First-principles data

When an O atom (neighbours Zn at 1.93 Å (which has 4 O), In at 2.05 Å (5 O), In at 2.13 Å (6 O); 3.23 Å from the defect) at an O vacancy (charge +2; the missing O was bonded to 3 Zn; nearest metals Zn at 2.1 Å, Zn at 2.2 Å, Zn at 2.8 Å, Zn at 2.8 Å and Zn at 3.2 Å) in amorphous In-Zn oxide (In:Zn = 1:2) is calculated with r²SCAN (remark: not checked against measurements; a learned potential made the glass; without the cell's charged background, about 0.2 eV higher per unit of positive charge; with the core hole its sign may differ), the initial-state O 1s core-level binding energy shift relative to the O average in the defect-free film is -0.91 eV and the initial-state O 1s core-level shift (CLS) from the same atom's binding energy in the pristine structure is -0.49 eV.

When the reaction SiH4* → SiH3* + H* on Si-terminated MnP-type RhSi(011) (axes b < a < c) precovered with 15.2 Si per nm² (supercell area of 1.58 nm²) is calculated with RPBE//rev-vdW-DF2, the reverse E_a relative to isolated adsorbed products is 1.87 eV and the TS energy vs. gas-phase reactant is 0.96 eV.

When the (110) surface of CaO (Fm-3m) (15.2 Å slab, with a stepped cut in a cell of 4.79 × 6.78 Å, for the Ca atom 1.57 Å below the outermost atom) is calculated with r²SCAN, the partial charge from Bader analysis is 1.51 e and the nearest Ca–O separation is 2.241 Å.

We ran r²SCAN on an O atom (of a hydroxyl; neighbours In at 2.10 Å (which has 5 O), Zn at 2.26 Å (5 O), In at 2.28 Å (5 O); H at 0.990 Å; 0.99 Å from the defect) at an O vacancy holding two H (charge +2; as one H on metal and a hydroxyl; the missing O was bonded to 3 In and 1 Zn; nearest metals In at 2.2 Å, In at 2.4 Å, Zn at 2.5 Å, In at 3.1 Å and In at 3.2 Å) in amorphous indium gallium zinc oxide with an atomic ratio of In:Ga:Zn = 1:3:6 (remark: such values missed their lab check; a learned potential made the glass) and found that its ¹⁷O quadrupole coupling constant (C_Q) is -5.22 MHz and its asymmetry parameter of the nuclear quadrupole interaction is 0.39.

We ran r²SCAN on an H atom (neighbours Ga at 1.74 Å (which has 4 O), Zn at 1.79 Å (4 O); nearest O at 2.45 and 2.48 Å) at an O vacancy holding one H (charge 0; as H on metal; the missing O was bonded to 2 In and 1 Zn; nearest metals In at 2.0 Å, In at 2.0 Å, Zn at 2.2 Å, Ga at 2.9 Å and Ga at 3.0 Å) in amorphous InGaZnO4 (remark: a learned potential made the glass; it may ionize in a larger cell; this form is never the stable one in HSE06) and found that its spin-up minus spin-down s-electron count in the atomic PAW sphere is 0.021 electrons.

We ran HSE06-D3(BJ)//r2SCAN+rVV10 on the reaction Zr(en)* + 4 F* → Zr vacancy + ZrF4(en)(g) (en = ethylenediamine) at a top Zr atom (originally bonded to 6 F) on beta-ZrF4 (100) (1.54 nm² supercell) (remark: not checked against measurements) and found that its energy required for desorption of the etch product is 3.97 eV.

When a surface Ge atom (bonded to 3 Ge, and to O of the adsorbate; 0.7 Å below the adsorbate-free surface's top heavy atom) beside intact adsorbed H2O on p(2×2) asymmetric-dimer reconstruction of clean Ge(100) (surface coverage 0.78 nm⁻²) is calculated with r2SCAN+rVV10, the shortest Ge–Ge bond length is 2.46 Å, the max. Ge-Ge bond distance is 2.55 Å and the interatomic distance of the Ge-O bond (substrate to adsorbate) is 2.21 Å.

We ran HSE06 on substitutional P on the O site in beta-gallium sesquioxide (C2/m) (at the O site with 3 Ga neighbors (average distance 1.91 Å), spin moment 0 μB in the +3 charge state and 1 μB in the +2 charge state, with the +3 charge state in a metastable structure) (remark: it has rearranged away from the named sites; one charge is never the lowest (negative U); from an extrapolated curve; such values missed their lab check) and found that its relaxation energy in charge state +2, from the equilibrium geometry of charge state +3 is 1.94 eV and its Huang–Rhys factor in charge state +2, starting from the geometry of charge state +3 is 51.

We ran r2SCAN ΔSCF on the Ba–Li complex (Ba_{Hf}–Li_{i}) in m-hafnium(IV) oxide (charge -1, atom: Ba with 8 O at 2.37 to 3.28 Å, part of the defect) (remark: such values missed their lab check, which had only other elements) and found that its ΔE_B(Ba 3d) relative to Ba_Hf (q = -2) is 0.37 eV, its Ba 3d BE shift due to initial-state effects, relative to the Ba-on-Hf defect at q = -2 is 0.36 eV and its final-state relaxation contribution to the Ba 3d BE shift (reference: Ba on the Hf sublattice at charge -2) is 0.01 eV.

We ran HSE06 on r2SCAN geometries on an In atom (bonded to 6 O at 2.05 to 2.48 Å) in amorphous In-Zn oxide (In:Zn = 2:1) (defect-free, quenched sample 3) (remark: such values missed their lab check, which had only other elements; a learned potential made the glass) and found that its C_Q(¹¹⁵In) is -296 MHz.

We ran HSE06 on r2SCAN geometries on Pb-doped Si3Ge (P-4m2, 1.04% of Si sites substituted, 3.8×10²⁰ cm⁻³) (ordered alloy host, neutral periodic dopants, site surrounded by 2 Si and 2 Ge, undoped r2SCAN lattice kept, Wyckoff site symmetry mm2, no SOC) (remark: not checked against measurements; another form is close in energy, and other methods may prefer it) and found that its number of free charge carriers in the host bands per impurity atom is 0.00 and its computed lowest unoccupied minus highest occupied band energy in the doped supercell over the k-point set is 0.858 eV.

When the Mg–P complex (Mg_{Si}–P_{Si}) in 4H-carborundum (P63mc) (4H polytype, charge -1, on the Si site with 4 C at 1.88 to 1.89 Å, atom: P with 4 C at 1.73 to 1.84 Å, part of the defect) is calculated with r2SCAN ΔSCF (remark: such values missed their lab check, which had only other elements), the ΔE_B(P 2p) relative to P_Si (q = +1) is -0.96 eV, the P 2p BE shift due to initial-state effects, relative to the P-on-Si defect at q = +1 is -0.98 eV and the final-state relaxation contribution to the P 2p BE shift (reference: P on the Si sublattice at charge +1) is 0.02 eV.